Formula & System & Theory & Remark & D$_H$/D$_D$ at 100 °C & D$_H$/D$_D$ at 200 °C & D$_H$/D$_D$ at 300 °C \\
\hline
interstitial H in amorphous In-Ga-Zn oxide (In:Ga:Zn = 10:1:1) & 177-atom sample no. 4 & r2SCAN + transition-state theory & a learned potential made the glass; not checked against measurements & 1.9 & 1.7 & 1.6 \\